Within LAK ΔSCF on r2SCAN geometries, a Ti atom (bonded to 1 O at 2.05 Å and 5 N at 2.08 to 2.15 Å; bonded to the added O; 4.2 Å into the electrode from the electrode's other outer plane) at interstitial O (2.4 Å into the electrode from the electrode's outer plane) in a stack of m-ZrO2(010) with TiN(001) top and bottom electrodes and 5.5 additional O atoms per nm² (remark: atoms' shifts narrowly missed their lab check; one small model of the interface; includes a wider rearrangement of the stack; atoms move off their sites) is found to have a core-level Ti 2p binding-energy shift (relative to the same atom without the defect) of 0.11 eV.
A Ti atom (bonded to 1 H at 1.97 Å, 1 C at 2.16 Å, 1 O at 2.29 Å and 3 Al at 2.64 to 3.20 Å; bonded to the added H; in the electrode's outer plane) at interstitial H (0.9 Å outside the electrode's outer plane) in a stack of Ti3AlC(001)/a-HfO2/Ti3AlC(001) MIM structure was studied in r2SCAN ΔSCF (remark: atoms' shifts narrowly missed their lab check; one small model of the interface; the stack's own moments are left out), where its core-level Ti 2p binding-energy shift (relative to the same atom without the defect) equals 0.15 eV.
Al on Ti's site next to a vacancy of O in rutile TiO2 [P42/mnm] (charge +1, atom: Ti with 5 O at 1.77 to 1.97 Å, 2.2 Å from the defect) was studied in r2SCAN ΔSCF (remark: such values missed their lab check, which had only other elements), where its core-level Ti 2p binding-energy shift (relative to the perfect crystal) equals -0.26 eV, its initial-state part of the Ti 2p shift (relative to the perfect crystal) equals -0.38 eV and its final-state (screening) part of the Ti 2p shift (relative to the perfect crystal) equals 0.12 eV.